When a surface N atom (bonded to 3 Si; 3.7 Å below the adsorbate-free surface's top heavy atom) beside intact adsorbed Ti(NMe2)4 on amorphous Si$_{3}$N$_{4}$ surface with 4.3 NH$_{2}$ and 4.3 NH groups per nm² (coverage = 0.86/nm2) is calculated with r2SCAN ΔSCF on r2SCAN+rVV10 geometries (remark: its lab check passed, but had no case like this; one small patch, and a learned potential made the glass; the surface is metastable, as it has a lower form; partly dissociated, with a bond stretched by over 18%; a bond of the surface opens), the core-level N 1s binding energy (from the vacuum level of the adsorbate-free surface, calibrated to one measured line) is 401.21 eV, the core-level N 1s binding-energy shift (relative to the substrate's own line) is 0.19 eV, the initial-state part of the N 1s shift (relative to the substrate's own line) is 0.43 eV and the final-state (screening) part of the N 1s shift (relative to the substrate's own line) is -0.24 eV.